Calculated properties

## transition state of the gas-phase reaction Ru(C2H5)Cp(CO) + Si(OH)(CH3)(OSiH3)2 → RuH(OSi(CH3)(OSiH3)2)(C2H5)Cp(CO), singlet path; second reactant: a molecular model of a silanol beside a methyl; surface modeled: a low-k organosilicate
ωB97X-D3(BJ) results
r_H–O (breaking bond): 1.42 angstrom
H–O Mayer BO (bond being broken): 0.24
d(Ru–H) of the forming bond: 1.60 angstrom
Mayer bond order between the bond-forming Ru and H atoms: 0.61
d(Ru–O) of the forming bond: 2.13 angstrom
Mayer bond order between the bond-forming Ru and O atoms: 0.39